Simulation summary

When RhNiPd4 [Amm2] is calculated with PBEsol, the density of states within about 0.2 eV of the Fermi level is 1.808 states/eV per atom, the spin polarisation near the Fermi level is -43.13 % and the largest spin moment on one atom is 0.931 μB.